rev-vdW-DF2 predicts that an ordered monolayer of the carboxylic acid C12H24O2 (R-COOH → RCOO* + ½ H2, R = undecyl) on pristine Cu(100) (3.94 molecules per nm², 1 per cell) (remark: this kind of calculation missed its lab check) has a monolayer thickness (top atom of the uncoated surface to top atom of the molecules, excluding H) of 11.9 angstrom. rev-vdW-DF2 predicts that an ordered monolayer of the alkyne C8H6 (Si-H* + R-C≡CH → Si-CH=CHR*, R = phenyl) on Si(111) with every atop Si site capped by one H atom (3.91 molecules per nm², 2 per cell) (remark: this kind of calculation missed its lab check) has a monolayer thickness (top atom of the uncoated surface to top atom of the molecules, excluding H) of 6.9 angstrom.